Computed values

low-density amorphous InGaZnO4 (4.75 g/cm³), In atom (with a share of the trapped electrons; neighbours O at 2.09, 2.15 and 2.18 Å; nearest metal Zn at 2.79 Å; 1.62 Å from the defect) at an O vacancy (charge 0; the missing O was bonded to 1 In, 1 Ga and 1 Zn; nearest metals In at 1.6 Å, Ga at 1.7 Å, Zn at 1.8 Å, In at 3.7 Å and Zn at 4.0 Å) by HSE06 on r2SCAN geometries (remark: such values missed their lab check, which had only other elements; a learned potential made the glass; the sign means little, as η is near 1) → ¹¹⁵In quadrupolar coupling constant C_Q -377 MHz, ηQ 0.96